Within DFT (PBEsol), L10 NiFe is found to have a near-Fermi-level density of states (DOS, window half-width ≈ 0.2 eV) of 0.626 states/eV per atom, an average band velocity magnitude at EF of 4.536 10⁵ m/s, a spin polarization ratio near the Fermi energy of -27.58 % and a maximum atom-resolved spin moment of 2.530 Bohr magnetons. Experiment gives Fe0.5Ni0.5 (alloy, Fm-3m) an ordered moment of 2.54 μB (single crystal, for Fe, 300 K, disordered, neutron scattering).

Within RPBE, Sr2RuNbO6 (I4/m) is found to have a near-Fermi-level density of states (DOS, window half-width ≈ 0.2 eV) of 0.320 states/eV per atom, a spin polarization ratio near the Fermi energy of -83.91 % and a maximum atom-resolved spin moment of 0.747 Bohr magnetons.

A sheet of TaWS4 (Cm) (4 layers) was studied in r2SCAN+D3(BJ)-ATM, where its near-Fermi-level density of states (DOS, window half-width ≈ 0.2 eV) equals 0.350 states/eV per atom.

Pt3Ge2 (100) (Cmcm) (5.3 Å film) was studied in DFT (PBE), where its near-Fermi-level density of states (DOS, window half-width ≈ 0.2 eV) equals 0.519 states/eV per atom.

Within r2SCAN+SOC, ordered W0.5Mo0.5Si2 (110) (Imma) (7.8 Å film) is found to have a near-Fermi-level density of states (DOS, window half-width ≈ 0.2 eV) of 0.398 states/eV per atom.

Within PBE+D3, AuCuSn2 (10-10) (P-3m1) (11.0 Å film) is found to have a near-Fermi-level density of states (DOS, window half-width ≈ 0.2 eV) of 0.436 states/eV per atom.

Within DFT (PBE), alpha-titanium (0001) (P6_3/mmc) (9.2 Å film) is found to have a near-Fermi-level density of states (DOS, window half-width ≈ 0.2 eV) of 1.695 states/eV per atom.

A (110)-oriented film of indium(II) telluride (about 13 Å thick, with Hg for the outermost In) was studied in DFT (PBEsol), where its near-Fermi-level density of states (DOS, window half-width ≈ 0.2 eV) equals 0.301 states/eV per atom.

AgCuIn4 (100) (I422) (13.5 Å film) was studied in DFT (PBEsol) (remark: doubtful), where its near-Fermi-level density of states (DOS, window half-width ≈ 0.2 eV) equals 0.417 states/eV per atom.

The (010) surface of In2AsSb (Cm) (8.5 Å film) was studied in DFT (PBEsol), where its near-Fermi-level density of states (DOS, window half-width ≈ 0.2 eV) equals 0.434 states/eV per atom.

A nanosheet of TaMoSe4 (Cm) (3 layers) was studied in r2SCAN meta-GGA, where its near-Fermi-level density of states (DOS, window half-width ≈ 0.2 eV) equals 0.518 states/eV per atom.

Within DFT (PBEsol), NiCuAl (11-20) (P3m1) (5.3 Å film) is found to have a near-Fermi-level density of states (DOS, window half-width ≈ 0.2 eV) of 0.588 states/eV per atom.

Within DFT (PBE), CoAg (11-20) (P-6m2) (6.8 Å film) (remark: doubtful) is found to have a near-Fermi-level density of states (DOS, window half-width ≈ 0.2 eV) of 1.103 states/eV per atom.

Within DFT (PBE), BaNbMnAs2 (100) (I-4m2) (4.0 Å film) is found to have a near-Fermi-level density of states (DOS, window half-width ≈ 0.2 eV) of 0.477 states/eV per atom, a spin polarization ratio near the Fermi energy of -78.69 % and a maximum atom-resolved spin moment of 3.592 Bohr magnetons.

strontium iron arsenide (101) (I4/mmm) (11.3 Å film) was studied in r2SCAN meta-GGA (remark: doubtful), where its near-Fermi-level density of states (DOS, window half-width ≈ 0.2 eV) equals 0.890 states/eV per atom.

A sheet of ScSbSeTe2 (R3m) (3 layers) was studied in optB88-vdW (remark: doubtful), where its near-Fermi-level density of states (DOS, window half-width ≈ 0.2 eV) equals 0.216 states/eV per atom.